Calculated properties

Task: estimate the DFT-r2SCAN result for Ti_Hf in an amorphous HfO2/amorphous SiO2 stack between TiN(001) electrodes with 1.7 excess O per nm² (11.4 Å from the electrode's outer plane at interface 1 (with the amorphous HfO2) and 0.8 Å from the boundary between the oxides, in the amorphous HfO2, at a site bonded to 6 O, 8.6×10¹³ per cm²) (remark: one site in one model).
Answer: number of Bader electrons that the electrode gains from the defect -0.52, Bader charge of the Ti atom 2.02 e and length of the Ti atom's shortest bond, to O 1.840 Å

Task: estimate the DFT-HSE06 result for substitutional Ge_Hf in a Mo(110)/m-HfO2(010)/Mo(110) stack with 5.6 excess O atoms per nm² (at interface 1, 2.8 Å from the electrode's outer plane, bonded to 7 O, 9.4×10¹³ per cm²) (remark: one site in one model; includes another atom's leaving its site).
Answer: number of Bader electrons that the electrode gains from the defect -0.91 and Bader charge of the Ge atom 1.42 e

Task: estimate the DFT-HSE06 result for F on O's site in a stack of amorphous HfO2 between Ru(0001) electrodes (in the a-HfO2 dielectric, 4.0 Å from the terminating plane of the electrode at interface 1, first shell of 3 Hf, density per area 10.5×10¹³ cm⁻²) (remark: one site in one model; the defect moves or rebonds away from this site; another charge is nearly as low; run without spin).
Answer: number of Bader electrons that the electrode gains from the defect 0.48, length of the F atom's shortest bond, to Hf 2.050 Å and Bader charge of the F atom -0.80 e

Task: estimate the DFT-r2SCAN result for interstitial B in a stack of amorphous HfO2 between TiN(001) electrodes (1.3 Å from the electrode's outer plane at interface 1, 8.6×10¹³ per cm²) (remark: one site in one model).
Answer: number of Bader electrons that the electrode gains from the defect 0.72, length of the B atom's shortest bond, to N 1.430 Å and Bader charge of the B atom 1.01 e

Task: estimate the DFT-HSE06 result for Ti_Ta in the TiN(001)/a-Ta2O5/TiN(001) stack with 5.2 excess O per nm² (mixed N/O site (1 N, 6 O), 2.6 Å from the electrode's outermost plane at interface 1, 8.6×10¹³ cm⁻²) (remark: one site in one model).
Answer: number of Bader electrons that the electrode gains from the defect -0.35 and Bader charge of the Ti atom 2.40 e

Task: estimate the DFT-HSE06 result for N on O's site in a stack of amorphous HfO2 between Pt(111) electrodes (in the a-HfO2 dielectric, 8.9 Å from the terminating plane of the electrode at interface 1, first shell of 4 Hf, density per area 9.9×10¹³ cm⁻²) (remark: one site in one model; includes a false magnetism of the electrode).
Answer: number of Bader electrons that the electrode gains from the defect -0.43, length of the N atom's shortest bond, to Hf 2.020 Å and Bader charge of the N atom -1.73 e